Calculated properties

B2 Bi2 O8 Zr1 in R-3m
functional: r²SCAN+rVV10
ΔHf: -2.25 eV/atom